Computed values

- zinc-blende cadmium(II) telluride, cadmium-site germanium (GeCd), in its lowest form at each charge: HSE06 (remark: not checked against measurements) triply degenerate eigenvalue of the elastic dipole tensor (q = 0, > 0 for dilatation of the crystal) 1.8 eV